bare (111)-oriented copper surface, ordered monolayer of the thiol C6HF5S (R-SH → RS* + ½ H2, R = pentafluorophenyl), 1-molecule cell, 3.04 molecules/nm² by r²SCAN+rVV10 on rev-vdW-DF2 geometries (remark: not checked against measurements; without the metal adatoms that real thiolates bind) => reaction energy per molecule relative to the uncoated surface and gas-phase molecules (negative = favorable) -1.74 eV